nitrided SiO<sub>2</sub>/4H-SiC (polar faces), Si atom (bonded to 2 O at 1.62 to 1.63 Å and 2 N at 1.67 to 1.92 Å; 2.5 Å from the defect's centre; 1.7 Å into the amorphous SiO2 from the interface at the Si face (0001) of 4H-SiC) at an O vacancy (charge +2; 3.9 Å into the amorphous SiO2 from the interface at the Si face (0001) of 4H-SiC) in a stack
functional: PBEsol ΔSCF on HSE06 geometries
remark: atoms' shifts narrowly missed their lab check; one small model of the interface; the frozen core made Si's shifts 12% too large in test molecules; not converged with the cell's size
Si 2p core-level shift relative to the same atom in the defect-free structure: 1.15 eV
Si 2p core-level shift in the initial-state approximation, with respect to the same atom in the absence of the defect: 1.47 eV